Calculated properties

When CuInBr4 in #112 is calculated with r2SCAN+rVV10, the energy above the convex hull is 44 meV per atom, the cohesive energy E_c is 2.86 eV per atom and the ρ is 4.66 g/cm³.

We ran r2SCAN shifted to the HSE06 gap on LaCuF6 in #148 and found that its ordinary-ray index of refraction at a wavelength of 589 nm is 1.63 and its refractive index along the c axis at 589 nm is 1.65.

We ran r²SCAN on MgHf5Ir6 in #71 and found that its Hf 5d electron count per atom (filled states) is 3.0, its Hf 5d-band center vs. E_F (occupied states) is -3.78 eV, its Ir 5d electron count per atom (filled states) is 8.0 and its Ir 5d-band center vs. E_F (occupied states) is -3.63 eV.

We ran HSE on Ca2Mg2CuP3 in #194 and found that its calculated band gap is 1.14 eV.

We ran r2SCAN+rVV10 on Cs3PdAu2Br9 in #164 and found that its ⟨V_Bader⟩(Cs) is 35.9 Å³, its ⟨V_Bader⟩(Pd) is 16.2 Å³, its ⟨V_Bader⟩(Au) is 19.9 Å³ and its ⟨V_Bader⟩(Br) is 32.0 Å³.

We ran r²SCAN on PdInTaO6 in #102 and found that its Pugh's ratio B/G is 2.46, its longitudinal elastic wave velocity (v_l) is 6.53 km s⁻¹, its transverse acoustic velocity is 3.35 km s⁻¹, its Debye sound velocity v_D is 3.75 km s⁻¹, its Debye temperature θ_D is 492 K and its minimum lattice thermal conductivity κ_min is 1.4 W/m-K.

When Ti5Au6Zn in Immm is calculated with r²SCAN, the volume per atom is 16.8 Å^3/atom.

We ran r²SCAN on YRuIrSi2 in I-4m2 (remark: metallic, and in good metals electrons carry most of the heat) and found that its electronic thermal conductivity from the Wiedemann–Franz law at 300 K is 67 W/m-K, its Pugh's ratio B/G is 1.64, its longitudinal elastic wave velocity (v_l) is 6.00 km s⁻¹, its transverse acoustic velocity is 3.48 km s⁻¹, its Debye sound velocity v_D is 3.86 km s⁻¹, its Debye temperature θ_D is 452 K and its minimum lattice thermal conductivity κ_min is 1.1 W/m-K.

When LiAgPuCl6 in #163 is calculated with r2SCAN+U, the ⟨q_Bader⟩(Li) is 0.92 e, the ⟨q_Bader⟩(Ag) is 0.70 e, the ⟨q_Bader⟩(Pu) is 2.29 e and the ⟨q_Bader⟩(Cl) is -0.65 e.

When K3MnO4 in I-42m is calculated with r2SCAN+U, the band gap pressure coefficient is -6.8 meV/GPa, the calculated change in band gap per unit volumetric strain is 0.25 eV, the calculated derivative of the smallest direct gap with respect to ln V is 0.44 eV, the logarithmic volume derivative of the magnetic moment is 0.10 and the bulk modulus (K) is 36.6 GPa.

We ran r2SCAN+U+rVV10 on Rb2KVI6 in R-3 and found that its energy above the convex hull is 42 meV per atom, its ρ is 4.02 g/cm³ and its formation energy with SOC is -1.209 eV per atom.

When CsSbO3 in #148 is calculated with HSE, the calculated minimum direct band gap is 4.57 eV, the calculated band-gap energy (incl. SOC) is 4.38 eV and the calculated minimum vertical band gap in the presence of SOC is 4.55 eV.

We ran r²SCAN on La2Mg3Sn4 in Cmce and found that its Sn 5p electron count per atom (filled states) is 3.3 and its Sn 5p-band center vs. E_F (occupied states) is -2.01 eV.

We ran r2SCAN+U on Ba2PrUO6 in #87 (remark: 4f levels left out) and found that its energy above the convex hull is 0.0 meV per atom, its ρ is 7.12 g/cm³ and its total magnetic moment μ_tot excluding 4f electrons is 0.00 μB per formula unit.

We ran HSE on FrAmI3 in #63 and found that its calculated minimum direct band gap is 2.13 eV.

We ran r2SCAN+rVV10 on Na3LaY2Te6 in C2/m and found that its elastic stiffness C44 is 20.0 GPa, its elastic stiffness C55 is 20.1 GPa, its elastic stiffness C66 is 24.8 GPa, its elastic stiffness C15 is -6.2 GPa, its elastic stiffness C25 is 6.2 GPa and its elastic stiffness C35 is 0.0 GPa.

We ran r²SCAN on Er3CuSnS7 in #173 and found that its ⟨V_Bader⟩(Er) is 15.1 Å³, its ⟨V_Bader⟩(Cu) is 13.4 Å³, its ⟨V_Bader⟩(Sn) is 16.0 Å³ and its ⟨V_Bader⟩(S) is 25.1 Å³.

When BaEr2O4 in #62 is calculated with r²SCAN, the elastic stiffness C44 is 67.3 GPa, the elastic stiffness C55 is 66.5 GPa and the elastic stiffness C66 is 61.5 GPa.

When KRaBiO4 in I4mm is calculated with HSE, the calculated minimum direct band gap is 2.74 eV, the calculated band-gap energy (incl. SOC) is 2.29 eV and the calculated minimum vertical band gap in the presence of SOC is 2.62 eV.

When BaSrCu3AmO6 in #99 is calculated with HSE, the calculated band gap is 1.82 eV.

We ran r²SCAN on YSc2Fe in #11 and found that its electronic DOS at the Fermi energy is 0.77 per eV per atom.

We ran r2SCAN+rVV10 shifted to the HSE06 gap on ordered KNa0.5Li0.5Te in #72 and found that its long-wavelength index of refraction is 2.07, its high-frequency dielectric constant ε_∞ is 4.28, its index of refraction at 589 nm is 2.20, its long-wavelength birefringence is 0.017, its birefringence value (Δn) at λ = 589 nm is 0.021 and its ν_d is 11.

We ran r²SCAN on Y2Rh3Si in #166 (remark: metallic, and in good metals electrons carry most of the heat) and found that its electronic thermal conductivity from the Wiedemann–Franz law at 300 K is 29 W/m-K, its Pugh's ratio B/G is 2.62, its longitudinal elastic wave velocity (v_l) is 5.29 km s⁻¹, its transverse acoustic velocity is 2.66 km s⁻¹, its Debye sound velocity v_D is 2.99 km s⁻¹, its Debye temperature θ_D is 344 K and its minimum lattice thermal conductivity κ_min is 0.89 W/m-K.

We ran r²SCAN on Mg2Ti in #164 and found that its small-sphere absorption in water over the 400–700 nm range is 12 μm²/μm³ and its small-sphere absorption in water over the 700–1350 nm range is 2.6 μm²/μm³.

When spinel Li2ZnCl4 is calculated with r²SCAN, the ⟨V_Bader⟩(Li) is 3.6 Å³, the ⟨V_Bader⟩(Zn) is 12.6 Å³ and the ⟨V_Bader⟩(Cl) is 29.4 Å³.

When HfNiSi in Pnma is calculated with r²SCAN, the unscreened plasma frequency is 1.11 eV, the root mean square (RMS) electron velocity on the Fermi surface is 2.58 ×10⁵ m/s, the interconnect figure of merit ρλ is 116 ×10⁻¹⁶ Ω m², the lowest plasma frequency ω_p is 1.02 eV, the plasma frequency along the direction where it is highest is 1.22 eV and the resistivity scaling figure of merit ρλ for the best axis is 96.1 ×10⁻¹⁶ Ω m².

When LaMgAg2 in Fm-3m is calculated with r²SCAN, the La 5d electron count per atom (filled states) is 2.8, the La 5d-band center vs. E_F (occupied states) is -1.78 eV, the La 4f electron count per atom (filled states) is 0.1, the La 4f-band center vs. E_F (occupied states) is -2.26 eV, the Ag 4d electron count per atom (filled states) is 9.8 and the Ag 4d-band center vs. E_F (occupied states) is -4.98 eV.

We ran r²SCAN on LiNbPt6 in P4/mmm and found that its ⟨V_Bader⟩(Li) is 3.0 Å³, its ⟨V_Bader⟩(Nb) is 11.3 Å³ and its ⟨V_Bader⟩(Pt) is 17.5 Å³.

When CsH2F3 in #19 is calculated with r²SCAN, the elastic stiffness C44 is 3.4 GPa, the elastic stiffness C55 is 4.6 GPa and the elastic stiffness C66 is 4.4 GPa.

When PrNdO2(CN2) in #156 is calculated with r²SCAN, the ΔH_f is -2.25 eV per atom.

When Ba2InNpO6 in Fm-3m is calculated with r2SCAN shifted to the HSE06 gap, the lowest photon energy with direct absorption coefficient α_dir ≥ 10 μm⁻¹ is 5.37 eV, the direct contribution to the absorption coefficient at 589 nm is 0.00 per μm and the photovoltaic efficiency limit of a 0.5 μm film from direct optical transitions is 1.9 %.

When α-Ce2S3 is calculated with r²SCAN, the Ce 5d projected DOS at the Fermi level (states/eV per Ce atom) is 0.013, the Ce 4f projected DOS at the Fermi level (states/eV per Ce atom) is 0.46 and the S 3p projected DOS at the Fermi level (states/eV per S atom) is 0.004.